Simulation summary

wurtzite AlN, Hf–Si defect pair (Hf_Al–Si_Al), charge -1, spin 1/2, about Cs symmetry, nucleus: Si with 3 N at 1.85 to 1.87 Å and 1 Hf at 2.58 Å, part of the defect, 2.58 Å from the atom with the most spin; r²SCAN on HSE06 geometries; net spin on the atom (in its Voronoi cell) 0.158 electrons